According to SevenNet-l3i5 (machine-learned potential), α-Ti has a total energy with respect to the body-centered cubic phase of -33.60 meV/atom. According to MACE-MPA-0 (machine-learned potential), hcp Zr has a total energy with respect to the body-centered cubic phase of -91.86 meV/atom. According to ADP (force field), hcp Nb (remark: doubtful: it relaxed to a cell whose proportions differ from the given one's by over 8%) has a total energy with respect to the body-centered cubic phase of 183.6 meV/atom. At the LDA level, hcp K (space group P6_3/mmc) (remark: doubtful: it includes the strain energy of another functional's geometry) shows a total energy with respect to the body-centered cubic phase of 1.10 meV/atom.